First-principles data

At the r2SCAN ΔSCF level, an O atom (neighbours Ga at 2.11 Å (which has 5 O), In at 2.16 Å (5 O), In at 2.18 Å (5 O), In at 2.20 Å (6 O); 3.09 Å from the defect) at an O vacancy (charge +2; the missing O was bonded to 1 Ga and 2 Zn; nearest metals Zn at 2.1 Å, Ga at 2.1 Å, Zn at 2.9 Å, In at 2.9 Å and Ga at 3.1 Å) in InGaZnO₄ (amorphous, quench rate = 3 K/ps) (remark: not checked against measurements; a learned potential made the glass; includes a lasting rearrangement of the glass; without the cell's charged background, about 0.2 eV higher per unit of positive charge) shows an oxygen 1s core-level binding energy minus its mean value in the film without defects of -0.42 eV.

According to r2SCAN, three-coordinated Ge defect (2 × Ge, 1 × O neighbors) near the interface of Ge(001) with GeO₂ (0.9 Å into the Ge from interface 1, total charge 0, reaction: Ge• + HF → Ge-F + H) (remark: one path at one site in one model; an end point may not be fully relaxed; not checked against measurements) has a reaction energy at infinite separation of reactants and products of 1.31 eV.

According to HSE06, O_i in an a-Al₂O₃ stack with TiN(001) electrodes on both sides (embedded 2.1 Å in the electrode at interface 1, 8.6×10¹³ cm⁻²) (remark: one site in one model; the defect moves or rebonds away from this site) has a QTAIM atomic charge of O of -1.48 e.

According to transition-state theory on r2SCAN+rVV10 with PBEsol's prefactor, a single Co adatom at a close-packed step of Rh(100) (remark: this method missed its lab check on barriers; the program warned about an electronic state; the slab's magnetism may be an artefact; the prefactor is assumed, and may be tenfold off) has a rate constant k(25 °C) per path for descent of the step by the exchange mechanism of 6.2e-06 s⁻¹, a rate constant k(100 °C) per path for descent of the step by the exchange mechanism of 0.023 s⁻¹, a rate constant k(250 °C) per path for descent of the step by the exchange mechanism of 260 s⁻¹ and a rate constant k(400 °C) per path for descent of the step by the exchange mechanism of 47000 s⁻¹.

At the HISS + transition-state theory with r2SCAN prefactors level, H_O (one H on an O site) in amorphous In-Ga-Zn oxide with In:Ga:Zn = 3:1:2 (averaged across sites) (remark: a learned potential made the glass; not checked against measurements; in r2SCAN it would probably ionise first at some sites) shows a common logarithm of the jump frequency in s⁻¹, lowest-barrier step from H on a metal to a hydroxyl group, charge +1, 250 °C of -0.1.

At the HSE06-D3(BJ)//r2SCAN+rVV10 level, the etch step (*N)2(*NH)Ge(NH2) + HCl(g) → (*N)2(*NH)GeCl + NH3(g) (HCl replacing NH2; Ge in place of the reacting Si atom) on β-Si₃N₄(0001) with a mixed termination of 6.0 NH₂ nm⁻² and 6.0 NH nm⁻² (simulation box with 1.50 nm² in-plane area) (remark: r2SCAN+rVV10 missed its lab check on barriers; a higher saddle may lie on the way; the saddle covers only a later part of the step; the saddle covers only part of the step) shows a reverse barrier height measured from the adsorbed product state of 1.24 eV.

At the HSE06 ΔSCF on r2SCAN+rVV10 geometries level, an Al atom (bonded to 3 N, and to O of the surface) of intact adsorbed Al(NMe2)3 on hydroxylated α-Al2O3(0001), with 15.3 bridging OH per nm² (coverage 0.73 per nm²) (remark: not checked against measurements) shows a core-level Al 2p3/2 binding-energy shift (relative to Al bonded to 3 N in gaseous Al(NMe2)3) of -1.35 eV.

According to HSE06-D3(BJ)//r2SCAN+rVV10, the reaction Zn* + 2 F* + CH4(g) → Zn vacancy + ZnF(CH3)(g) + HF(g) at a top Zn atom (originally bonded to 5 F) on (101) ZnF₂ (periodic surface cell, 1.32 nm² in area) (remark: r2SCAN+rVV10 missed its lab check on which materials etch) has an overall reaction energy, normalized per atom removed of 4.04 eV.

According to RPBE//rev-vdW-DF2, AlI₃ adsorbed on the CH₂CHCH₂-precovered (3.2 nm⁻²), Al/Ni-terminated NiAl(110) surface (slab area 0.94 × 10⁻¹⁴ cm² per cell) (remark: the same calculation in rev-vdW-DF2 missed its lab check on clean surfaces; the layer rearranges into a higher form than its reference, and a lower one may exist) has an adsorbate binding energy (negative = attractive) of 0.32 eV.

At the LC-ωPBE-D3(BJ)/SMD//B3LYP-D4 level, the combined attack of HF and H₃O⁺ on a Sn(OH)-OSnOH cluster representing SnO with Sn–O bond rupture in aqueous medium (with 3 extra waters treated explicitly, 1 mol L⁻¹ preassembled etchant, metal first coordinates the incoming group) (remark: this method missed its lab check; the change with temperature is unreliable; rough, as its top isn't a saddle; the metal has fewer neighbors than in many solids, so may react far more easily than its film; the metal may hold too few waters; ωB97M-V's barriers on metals are below measured ones; forms with a further bridge, which can be much lower, were left out) shows a base-10 logarithm of the per-bond Eyring rate in s⁻¹ at 80 °C and a pre-associated etchant concentration of 1 mol L⁻¹ of 7.1.

At the finite-field PBEsol level, those unreacted O-H bonds that were held in place (4 per cell) around the step O-H* + SiMe3Cl → O-SiMe2Cl* + CH4 on amorphous SiO₂ surface model (OH coverage = 4.1 nm⁻²) (computational cell 1.5 nm² in area) (remark: not checked against measurements; one small patch, and a learned potential made the glass; each bond is taken as a local mode) shows a total IR absorption intensity of these bonds' stretches in the step's initial state (E-field along the surface normal) of 33 km/mol.

At the BEEF-vdW + harmonic transition-state theory on rescaled rev-vdW-DF2 geometries and vibrations level, outward diffusion of O at the Si-terminated ZrSi2(021) surface (axes c < a < b, the most weakly bound atom of an adsorbed layer of 4.9 O atoms/nm² (3 per cell), with the others left on the surface, from its most stable site up to 2.58 Å deep to that on the surface) (remark: not checked against measurements) shows a decimal logarithm of the rate constant k in reciprocal seconds at 200 °C of 5.4, a decimal logarithm of the rate constant k in reciprocal seconds at 300 °C of 6.7 and a decimal logarithm of the rate constant k in reciprocal seconds at 400 °C of 7.6.

According to transition-state theory on RPBE-D3(0) on r2SCAN+rVV10 geometries, one He atom on a free-standing hexagonal BN monolayer with two adjacent atoms missing (remark: not checked against measurements; rough, by a factor of ten or more; no tunnelling) has a log10(k/s⁻¹) for crossing the permeation barrier, per pore, from the gas at 1 bar and 25 °C of -28.1 and a log10(k/s⁻¹) for crossing the permeation barrier, per pore, from the gas at 1 bar and 400 °C of -8.6.

According to rev-vdW-DF2, Sb2Te3 (R-3m) (tetradymite structure, in tension along [2-1-10], other stresses relaxed) (remark: past the first instability in r2SCAN+rVV10) has a true tensile stress σ at ε = 7.5% of 3.15 GPa, a true tensile stress σ at ε = 10% of 3.85 GPa, a true tensile stress σ at ε = 12.5% of 4.22 GPa, a true tensile stress σ at ε = 15% of 4.49 GPa, a true tensile stress σ at ε = 17.5% of 5.03 GPa and a true tensile stress σ at ε = 20% of 5.69 GPa.

At the r2SCAN ΔSCF on r2SCAN+rVV10 geometries level, a Si atom (bonded to 3 H and N, and to N of the surface) of intact adsorbed SiH3(NMe2) on clean AlN(10-10) slab (at a coverage of 1.08/nm²) (remark: its lab check passed, but had no case like this; at best metastable, as a reacted form is lower) shows a Si 2p3/2 core-level binding energy (CLBE, from the surface's pre-adsorption vacuum level, aligned to one measured peak) of 106.14 eV.

At the ωB97X-D3(BJ) level, the reaction of gaseous Pt(CH₃)₂(cod) with SiH₂I₂ to give Pt(CH₃)(cod)I and SiH₂ICH₃ (cod: 1,5-cyclooctadiene) shows a singlet TS entropy with respect to the isolated reactants (step 2 of 2, 298 K, 1 bar) of -209.9 J/(mol K) and a zero-point energy contribution to the transition-state enthalpy relative to the separated reactants (singlet pathway, step 2 of 2) of 9.1 kJ/mol.

At the r2SCAN level, F substituting for N near the Si₃N₄/GaN interfaces on both polar faces (1.2 Å from the Si₃N₄/Ga-face GaN(0001) interface (interface 1), on the GaN side) (remark: one site in one model; the same calculation in HSE06 missed its lab check) shows a (+2/0) charge transition level above the VBM of GaN of 2.03 eV.

At the transition-state theory on HSE06-D3(BJ)//r2SCAN+rVV10 with a CCSD(T) cluster correction level, the etch step (*Ge)(*Si)GeF2 + HF(g) → (*Ge)GeF3 + *SiH (HF breaking the Ge-Si back bond; once the site has reacted with 1 HF) on hydrogen-passivated Si₀.₅Ge₀.₅(100)-2×1 surface with a single H bonded to every dimer atom (reacting Ge with initial Ge–F 1.75, 1.77 Å, Ge–Si 2.39 Å and Ge–Ge 2.43 Å, 2.39 Å bond cleaved, 1.22 nm² supercell) (remark: r2SCAN+rVV10 missed its lab check on barriers; one random arrangement of the alloy) shows a log10 of the reaction rate per free site in s⁻¹ from the gas phase at 1 Torr and 25 °C of -28.9, a log10 of the reaction rate per free site in s⁻¹ from the gas phase at 1 Torr and 250 °C of -15.2, a log10 of the reaction rate per free site in s⁻¹ from the gas phase at 1 Torr and 600 °C of -7.8, a log₁₀ of the surface reaction rate constant k (s⁻¹) from the adsorbed state at 25 °C of -24.5, a log₁₀ of the surface reaction rate constant k (s⁻¹) from the adsorbed state at 250 °C of -8.7 and a log₁₀ of the surface reaction rate constant k (s⁻¹) from the adsorbed state at 600 °C of -0.3.

At the r2SCAN level, interstitial Ga in CaF2 (Fm-3m) (in the lowest form on its migration path) (remark: depends on the cell's size; not checked against measurements) shows a lowest eigenvalue of the elastic dipole tensor in charge state +3, with the Fermi level at the VBM (positive for lattice expansion) of 12.1 eV, an intermediate principal value of the elastic dipole tensor (positive = expansive) for charge state +3, Fermi level at the VBM of 18.9 eV and a maximum principal elastic dipole, charge +3, EF − E_VBM = 0 (positive for expansion) of 21.1 eV.

According to ωB97M-V//r2SCAN+rVV10, the reaction O-Ti(OiPr)3* + H2O → O-Ti(OH)(OiPr)2* + iPrOH (co-reactant's ligand exchange; following O-H* + Ti(OiPr)4 → O-Ti(OiPr)3* + iPrOH; the grafted Ti is bonded to two O of the surface) on hydroxylated HfO₂ (monoclinic) (-111), 2.3 terminal + 2.3 bridging OH/nm^2 (slab model with a 1.31 nm² lateral cell) (remark: r2SCAN+rVV10 missed its lab check on barriers; the barrier may be largely the molecule's release from another site) has an Ea from the adsorbed state of 1.68 eV, a transition-state energy relative to the separated reactants of 0.40 eV and an activation energy of the reverse reaction starting from the adsorbed products of 0.19 eV.

At the r2SCAN level, an O atom (bonded to 1 In, 1 Ga and 1 Zn; 2.92 Å from the defect) at interstitial H (charge -1; as H on metal; nearest metals Zn at 1.7 Å, Zn at 2.0 Å, In at 2.4 Å, In at 2.8 Å and Ga at 3.6 Å) in amorphous InGaZnO_x (In/Ga/Zn molar ratio 2/3/1) (remark: not checked against measurements; a learned potential made the glass; usually not the lowest form at this charge; includes a lasting rearrangement of the glass; without the cell's charged background, about 0.2 eV higher per unit of positive charge; with the core hole its sign may differ) shows an O 1s binding energy shift in the initial-state approximation, relative to the O mean in the pristine film of -0.36 eV and an O 1s binding energy shift without final-state effects, relative to the same atom in the absence of the defect of -0.12 eV.

According to r2SCAN, an O atom (bonded to 1 In and 2 Ga; 3.14 Å from the defect) at interstitial H (charge +1; as a hydroxyl; nearest metals Ga at 2.6 Å, Ga at 2.6 Å, Ga at 2.7 Å, Ga at 3.1 Å and In at 3.3 Å) in amorphous In-Ga oxide (In:Ga = 1:2) (remark: not checked against measurements; a learned potential made the glass; includes a lasting rearrangement of the glass; without the cell's charged background, about 0.2 eV higher per unit of positive charge; with the core hole its sign may differ) has an O 1s binding energy shift in the initial-state approximation, relative to the O mean in the pristine film of -0.60 eV and an O 1s binding energy shift without final-state effects, relative to the same atom in the absence of the defect of 0.26 eV.

According to RPBE on r2SCAN geometries, dissolved Cd in V2N (P-31m) (rich limits set by the pure elements or spontaneous vacancies, ignoring other compounds) (remark: not checked against measurements) has an equilibrium interstitial diffusion activation energy Q in the V-rich limit, measured from its lowest-energy site of 4.98 eV and an equilibrium interstitial diffusion activation energy Q in the N-rich limit, measured from its lowest-energy site of 6.25 eV.

At the transition-state theory on HSE06-D3(BJ)//r2SCAN+rVV10 level, the reaction GeH4(g) → GeH3* + H* (dissociative adsorption; GeH3 goes to the N atom and H to the In atom) at two top atoms that face each other across a trough (bare In and bare N) on clean InN(10-10) surface (slab model with a 1.61 nm² lateral cell) (remark: r2SCAN+rVV10 missed its lab check on barriers) shows a log10 of the reaction rate per free site in s⁻¹ from the gas at 1 Torr and 700 °C of 4.4, a log10 k (s⁻¹) for barrier crossing from the adsorbed state, 400 °C of 10.7, a log10 k (s⁻¹) for barrier crossing from the adsorbed state, 550 °C of 10.8 and a log10 k (s⁻¹) for barrier crossing from the adsorbed state, 700 °C of 11.0.